First-principles data

When the Ga primary knock-on atom (PKA) in InGaAs₂ (CuAu-ordered zinc blende, PKA bonded to 4 As, 144-atom supercell, 0 K, recoil along [-0.41 -1 -0.02], 41° from the nearest bond direction, impact parameter 1.3 Å to the As atom 4.7 Å ahead, single trajectory at E_PKA = 24.8 eV) is calculated with r2SCAN molecular dynamics, the distance of the struck atom from its site (at 652.86 fs) is 5.12 Å, the distance of the struck atom from its site (at 975.36 fs) is 4.76 Å and the distance of the struck atom from its site (at 1462.86 fs) is 5.86 Å.